Calculated properties

crystal & symmetry & case & theory & result \\
\hline
S$_{2}$SeTeZr$_{2}$ & P2/m, no. 10 & 2 + 2 superlattice & r²SCAN+D3(BJ) & average distance d$_{avg}$ from Se to the 3 nearest atoms 2.696 Å; average distance d$_{avg}$ from Te to the 3 nearest atoms 2.885 Å \\
ZrSnS2Se2 & Cm & - & r²SCAN+D3(BJ) & average distance d$_{avg}$ from Se to the 3 nearest atoms 2.705 Å \\
Rb$_{2}$Pt$_{3}$Se$_{2}$S$_{2}$ & Cmmm & 2:2 superlattice & r2SCAN meta-GGA & average distance d$_{avg}$ from Se to the 3 nearest atoms 2.466 Å \\
PdCuSe4 & P2/m & - & r2SCAN meta-GGA & average distance d$_{avg}$ from Se to the 3 nearest atoms 2.461 Å \\